Computed values

r2SCAN+rVV10 run on HfSc3Ag3Te8 (R-3m, no. 166) finished: Bader volume averaged over Ag sites = 20.3 Å^3, Bader volume averaged over Sc sites = 11.9 Å^3, Bader volume averaged over Hf sites = 15.1 Å^3, Bader volume averaged over Te sites = 38.2 Å^3
r2SCAN+U run on CoMgF5 (Immm, no. 71) finished: Bader volume averaged over Mg sites = 5.2 Å^3, Bader volume averaged over Co sites = 6.9 Å^3, Bader volume averaged over F sites = 15.1 Å^3
r2SCAN+rVV10 run on Bi3Y5 (Pnma, no. 62) finished: Bader volume averaged over Y sites = 20.7 Å^3, Bader volume averaged over Bi sites = 43.5 Å^3
r2SCAN+rVV10 run on CuLa2Te4 (P21, no. 4) finished: Bader volume averaged over La sites = 22.7 Å^3, Bader volume averaged over Cu sites = 15.8 Å^3, Bader volume averaged over Te sites = 37.5 Å^3
r2SCAN meta-GGA run on Fe2Pt (Pnma) finished: Bader volume averaged over Fe sites = 10.8 Å^3, Bader volume averaged over Pt sites = 18.5 Å^3
r2SCAN meta-GGA run on TiHf3Sc2N6 (C2/m, no. 12) finished: Bader volume averaged over Sc sites = 8.7 Å^3, Bader volume averaged over Hf sites = 10.7 Å^3, Bader volume averaged over Ti sites = 8.9 Å^3, Bader volume averaged over N sites = 12.7 Å^3
r2SCAN meta-GGA run on LaRu (Pnma) finished: Bader volume averaged over La sites = 24.7 Å^3, Bader volume averaged over Ru sites = 26.6 Å^3
r2SCAN meta-GGA run on W2VTa (Fm-3m, no. 225) finished: Bader volume averaged over Ta sites = 14.7 Å^3, Bader volume averaged over V sites = 10.3 Å^3, Bader volume averaged over W sites = 18.8 Å^3
r2SCAN meta-GGA run on Rb6ZnO4 (P63mc) finished: Bader volume averaged over Rb sites = 24.7 Å^3, Bader volume averaged over Zn sites = 11.2 Å^3, Bader volume averaged over O sites = 18.2 Å^3
r2SCAN+rVV10 run on IrLa6Cl11 (C2/m, no. 12) finished: Bader volume averaged over La sites = 22.1 Å^3, Bader volume averaged over Ir sites = 36.3 Å^3, Bader volume averaged over Cl sites = 29.0 Å^3
r2SCAN meta-GGA run on alpha-Hf2O(PO4)2 (C2/m) finished: Bader volume averaged over Hf sites = 10.0 Å^3, Bader volume averaged over P sites = 2.7 Å^3, Bader volume averaged over O sites = 15.8 Å^3
r2SCAN meta-GGA run on ScPtSr2O6 (Fm-3m, no. 225) finished: Bader volume averaged over Sr sites = 16.4 Å^3, Bader volume averaged over Pt sites = 11.1 Å^3, Bader volume averaged over Sc sites = 7.8 Å^3, Bader volume averaged over O sites = 12.7 Å^3
r2SCAN meta-GGA run on Cu3Mn3Te8 (R-3m) finished: Bader volume averaged over Cu sites = 15.7 Å^3, Bader volume averaged over Mn sites = 12.6 Å^3, Bader volume averaged over Te sites = 33.5 Å^3
r2SCAN+rVV10 run on HgAgCl4 (P21/c, no. 14) finished: Bader volume averaged over Ag sites = 17.6 Å^3, Bader volume averaged over Hg sites = 21.4 Å^3, Bader volume averaged over Cl sites = 28.3 Å^3
r2SCAN+U+rVV10 run on FeHBr4 (Cc, no. 9) finished: Bader volume averaged over Fe sites = 12.5 Å^3, Bader volume averaged over H sites = 3.7 Å^3, Bader volume averaged over Br sites = 38.7 Å^3
r2SCAN+rVV10 run on C13H14Br2Ti (C2/c, no. 15) finished: Bader volume averaged over Ti sites = 8.9 Å^3, Bader volume averaged over C sites = 10.0 Å^3, Bader volume averaged over H sites = 6.6 Å^3, Bader volume averaged over Br sites = 39.2 Å^3